Computed values

compound; space group; theory; minimum direct energy gap less the fundamental gap with the dielectric-dependent hybrid DD-r²SCANH [eV]
NaScSe2; R-3m; DD-r2SCANH with spin-orbit coupling; 0.77
Be(BF4)F; P212121; DD-r2SCANH; 0.08
Ca10O(PO4)6; P-6; DD-r2SCANH; 0.00
K2TlAc3Se6; C2/m; DD-r2SCANH with spin-orbit coupling; 0.28
RbPO3; P2_1/c; DD-r2SCANH with spin-orbit coupling; 0.00
BaAl2O4; P2_12_12_1; DD-r2SCANH with spin-orbit coupling; 0.13
KHF2; Cmc2_1; DD-r2SCANH; 0.00
Cs2Sn2O3; I2_13; DD-r2SCANH with spin-orbit coupling; 0.00
Cs2PbTa2O7; Imm2; DD-r2SCANH with spin-orbit coupling; 0.63
BaThO3; Pm-3m; DD-r2SCANH with spin-orbit coupling; 0.00
Rh2O3; Fddd; DD-r2SCANH with spin-orbit coupling; 0.08
MgP2O6; I-42m; DD-r2SCANH; 0.08
Ba2Lu2O5; Pbam; DD-r2SCANH with spin-orbit coupling; 0.18
LiAlO2; P6_3mc; DD-r2SCANH; 0.00
Cs3HS2O8; C2/m; DD-r2SCANH with spin-orbit coupling; 0.00
monoclinic Li2ZrO3; -; DD-r2SCANH with spin-orbit coupling; 0.02